Computed values

r2SCAN with independent particles and HSE06's gap, at 589 nm gives BiO(CH$_4$N$_2$)(CH$_4$PO$_3$N$_2$)(CH$_5$PO$_3$N$_2$)$_2$(OH)$_2$ (P1, triclinic) (gap: HSE06, wavelength: 589, thickness: 500) an index of refraction at λ = 589 nm (if hν is below the direct bandgap) of 1.73 and a Δn at 589 nm (for hν < direct E$_g$) of 0.238.